A Cl atom (in Cl3Ti; bonded to Ti; Cl-Ti 2.22 Å) of reacted TiCl4 (split into Cl3Ti (on Al and O) and Cl (on Al)) on bare, unpassivated amorphous Al2O3 (coverage 0.90 per nm²) was studied in HSE06 ΔSCF on r2SCAN+rVV10 geometries (remark: its lab check passed, but had no case like this; one small patch, and a learned potential made the glass; other products may be lower), where its Cl 2p3/2 binding energy (referenced to the vacuum level of the adsorbate-free surface, calibrated to one measured line) equals 204.90 eV.